Simulation summary

crystal	symmetry	system	method	remark	result
Mn(MeCp)(CO)3 adsorbed on bare Cu(111)	-	associative (non-dissociative) adsorption at 1.14 nm⁻²	r2SCAN+rVV10	-	surface distortion energy 0.01 eV; adsorbate distortion energy 0.01 eV; interaction energy of the deformed adsorbate and surface -0.68 eV; E_c^nl contribution to E_ads -0.55 eV
ordered Hf0.5Zr0.5O2	Pc, #7	N_{i} defect, polar orthorhombic phase, Hf and Zr in alternate (001) planes, charge +1, C1 symmetry, local vibrational mode: the only one	r²SCAN	its lab check passed, but had no case like this	harmonic vibrational frequency 1016 1/cm; harmonic wavenumber after ¹⁴N → ¹⁵N isotopic substitution at the defect N atom 994 1/cm; harmonic vibrational frequency with ¹⁸O substituted for ¹⁶O at an O site 1.40 Å from the defect N atom 1002 1/cm